First-principles data

PBEsol predicts that a neutral Li interstitial defect (Li$_{i}$) in Al1 Ga5 N1 P5 in Pm (24 atoms per supercell, pure elements as reference) has a defect formation energy of -0.01 eV.

r²SCAN gives a neutral W-on-Mo antisite in Ta3W2Mo3 in R-3m (32-atom cell, from the pure elements) a defect formation energy of 0.15 eV.

r²SCAN predicts that the neutral Ni vacancy (VNi) (next to 2 Pt and 6 Sn) in Ni3 Pt2 Sn4 in P3m1 (36 atoms per supercell, pure elements as reference) has a defect formation energy of 0.87 eV.

r2SCAN+D3(BJ)-ATM predicts that a neutral Ca-on-Y antisite defect (CaY) in Ca2 Pt1 Sr1 Y1 in P4/mmm (30 atoms per supercell, pure elements as reference) (remark: doubtful: it includes the strain energy of another functional's geometry) has a defect formation energy of -0.01 eV.

PET-MAD-S 1.6 (machine-learned potential) gives a neutral Al vacancy (site 6 of 6) in Al3N2As in P3m1 (36-atom cell, from the pure elements) a defect formation energy of 2.06 eV.

PBEsol gives a neutral Sb-on-In antisite (site 3 of 3) in In3Al5P6Sb2 in Cm (48-atom cell, from the pure elements) (remark: doubtful: it relaxed to a cell whose proportions differ from the given one's by over 8%) a defect formation energy of 2.02 eV.

SOGGA predicts that the neutral Sr vacancy (VSr) in Bi1 Sb1 Sr1 Zn1 in C2/m (32 atoms per supercell, pure elements as reference) (remark: doubtful: it includes the strain energy of another functional's geometry) has a defect formation energy of 3.15 eV.

PET-OMAD-S (machine-learned potential) gives the neutral Au vacancy (VAu) (next to 6 Ag and 6 Au) in Ag1 Au2 in I4$_{1}$/amd (Ag-rich environment, 24 atoms per supercell) a defect formation energy of 0.83 eV.

HSE06 gives the neutral O vacancy (VO) (site 1 of 3) in Mg4 O7 Zn3 in R3 (28 atoms per supercell, pure elements as reference) (remark: doubtful: it includes the strain energy of another functional's geometry) a defect formation energy of 5.75 eV.

rVV10 gives the neutral Mo vacancy (VMo) (site 2 of 2) in Mo1 S3 Se1 W1 in Imm2 (24 atoms per supercell, pure elements as reference) (remark: doubtful) a defect formation energy of 6.08 eV.

r²SCAN predicts that the neutral Y vacancy (VY) (next to 4 S and 2 Te) in S2 Te2 Y3 in P$\bar{1}$ (35 atoms per supercell, pure elements as reference) has a defect formation energy of 2.43 eV.

PET-OMat-S (machine-learned potential) predicts that a neutral Na-on-Y antisite defect (NaY) (site 2 of 2) in Na1 O2 Y1 in C2/c (32 atoms per supercell, pure elements as reference) has a defect formation energy of 8.43 eV.

r²SCAN gives the neutral N vacancy (VN) (4-fold site) in Ca5 F2 N4 Ta1 in Amm2 (36 atoms per supercell, pure elements as reference) (remark: doubtful: a missing or small moment may come from starting with too little spin, or none) a defect formation energy of 3.33 eV.

r²SCAN gives the neutral F vacancy (VF) (5-fold site) in Cu1 F5 Rb2 in P4/mmm (32 atoms per supercell, pure elements as reference) a defect formation energy of 2.29 eV.

PBEsol gives the neutral O vacancy (VO) (site 1 of 2) in N1 O3 Zr8 in C2/m (36 atoms per supercell, pure elements as reference) a defect formation energy of 5.46 eV.

PBEsol+D3 predicts that a neutral Mg-on-Au antisite defect (MgAu) in Au1 Ga1 Mg2 Se4 in I$\bar{4}$2m (32 atoms per supercell, pure elements as reference) has a defect formation energy of -1.60 eV.

r2SCAN+SOC gives the neutral C vacancy (VC) (site 2 of 2) in C3 Ge2 N3 Zr8 in P$\bar{3}$m1 (48 atoms per supercell, pure elements as reference) (remark: doubtful: it includes the strain energy of another functional's geometry) a defect formation energy of 2.62 eV.

PBEsol predicts that the neutral Ga vacancy (VGa) in Ga1 Ir7 in Fm$\bar{3}$m (Ga-rich environment, 32 atoms per supercell) (remark: doubtful) has a defect formation energy of 2.36 eV.

LDA predicts that the neutral Te vacancy (VTe) (site 3 of 3) in Hf3 S2 Se1 Te3 in Cm (27 atoms per supercell, pure elements as reference) (remark: doubtful: it includes the strain energy of another functional's geometry) has a defect formation energy of 2.79 eV.

BEEF-vdW predicts that a neutral N vacancy in ZnPbTi4N2 in P-6m2 (32-atom cell, from the pure elements) (remark: doubtful: it includes the strain energy of another functional's geometry) has a defect formation energy of 4.05 eV.

PBEsol gives a neutral B interstitial defect (B$_{i}$) in Co1 Fe1 Pt2 in I4/mmm (32 atoms per supercell, pure elements as reference) a defect formation energy of 0.32 eV.

PBEsol gives the neutral B vacancy (VB) in B1 Pt2 Yb1 in P6$_{2}$22 (36 atoms per supercell, pure elements as reference) a defect formation energy of 1.78 eV.

PET-OMat-S (machine-learned potential) predicts that the neutral Pt vacancy (VPt) (site 1 of 4) in Cu1 Pt9 Zn2 in P4/mmm (48 atoms per supercell, pure elements as reference) has a defect formation energy of 1.38 eV.

r²SCAN gives a neutral P-on-As antisite (next to 5 Al and 1 Ga) in GaAl6P3As4 in P-1 (28-atom cell, from the pure elements) a defect formation energy of -0.18 eV.